First-principles data

Ni(001) on CaF2(111) (fluorite structure) by r2SCAN+rVV10 with HSE06 band edges → electron Schottky barrier 3.69 eV
fcc Cu(110)/cubic Rb$_2$TeCl$_6$(111), coincidence cell 3 by r2SCAN+rVV10 with HSE06 band edges (remark: this method failed a lab check: a barrier's change between two metals on one substrate) → electron Schottky barrier 1.36 eV, hole Schottky barrier 1.72 eV
D0a TaNi$_3$(001)/tetragonal LaCuOSe(101) by r2SCAN+rVV10 with HSE06 band edges (remark: this method failed a lab check: a barrier's change between two metals on one substrate) → electron Schottky barrier 1.75 eV, hole Schottky barrier 0.878 eV
monoclinic MoO$_2$(100)/hexagonal CaP(10$\bar{1}$0), coincidence cell 2 by r2SCAN+rVV10 with HSE06 band edges (remark: this method failed a lab check: a barrier's change between two metals on one substrate) → electron Schottky barrier 0.883 eV, hole Schottky barrier 0.143 eV
fcc Al(100)/orthorhombic LiC(011), coincidence cell 4 by r2SCAN+rVV10 with HSE06 band edges (remark: this method failed a lab check: a barrier's change between two metals on one substrate) → electron Schottky barrier 0.834 eV, hole Schottky barrier 3.81 eV
P63/mcm Zr5Si3(0001) on P-3m1 La2O2Se(0001) by r2SCAN+rVV10 with HSE06 band edges (remark: this method failed a lab check: a barrier's change between two metals on one substrate) → electron Schottky barrier 1.02 eV, hole Schottky barrier 2.24 eV
B20 PdGa(100)/tetragonal AgTaF$_6$(001) by r2SCAN+rVV10 with HSE06 band edges (remark: this method failed a lab check: a barrier's change between two metals on one substrate) → electron Schottky barrier 1.95 eV, hole Schottky barrier 3.25 eV
W(110) on B2O3(01−11) (trigonal boria structure) by r2SCAN+rVV10 with HSE06 band edges → electron Schottky barrier 3.25 eV